Simulation summary

With r²SCAN, we obtain for GaMgTm (P-62m) an elastic constant (C11) of 132 GPa, an elastic constant (C12) of 28.2 GPa, an elastic constant (C13) of 39.9 GPa, an elastic constant (C33) of 128 GPa and an elastic constant (C44) of 71.0 GPa.
With r²SCAN, we obtain for ZrYLa2P4 (P2/m) an elastic constant (C11) of 167 GPa, an elastic constant (C12) of 47.0 GPa, an elastic constant (C13) of 64.3 GPa, an elastic constant (C22) of 165 GPa, an elastic constant (C23) of 64.5 GPa and an elastic constant (C33) of 161 GPa.
With r²SCAN, we obtain for Ir3MnLa2Si4 (P-4m2) an elastic constant (C11) of 205 GPa, an elastic constant (C12) of 116 GPa, an elastic constant (C13) of 115 GPa, an elastic constant (C33) of 220 GPa, an elastic constant (C44) of 77.5 GPa and an elastic constant (C66) of 36.5 GPa.
With r²SCAN, we obtain for CuCoY2 (Amm2) an elastic constant (C44) of 25.7 GPa, an elastic constant (C55) of 28.0 GPa and an elastic constant (C66) of 33.9 GPa.
Calculations on CaZn2MnF8 (I-4) with r²SCAN+U (remark: elastically unstable) yield an elastic constant (C11) of 140 GPa, an elastic constant (C12) of 76.3 GPa, an elastic constant (C13) of 52.7 GPa, an elastic constant (C33) of 128 GPa, an elastic constant (C44) of 15.9 GPa and an elastic constant (C66) of 0.9 GPa.
With r²SCAN, we obtain for ordered Hf0.25Zr0.75Sb0.5As0.5 (P3m1) an elastic constant (C11) of 167 GPa, an elastic constant (C12) of 77.3 GPa, an elastic constant (C13) of 90.6 GPa, an elastic constant (C33) of 188 GPa, an elastic constant (C44) of 108 GPa and an elastic constant (C14) of -0.6 GPa.
With r²SCAN+rVV10, we obtain for AlGaBaS4 (P4/nbm) an elastic constant (C11) of 63.3 GPa, an elastic constant (C12) of 18.7 GPa, an elastic constant (C13) of 18.9 GPa, an elastic constant (C33) of 106 GPa, an elastic constant (C44) of 19.0 GPa and an elastic constant (C66) of 14.5 GPa.
Calculations on Al3Co2La3 (C2/m) with r²SCAN yield an elastic constant (C46) of -3.8 GPa.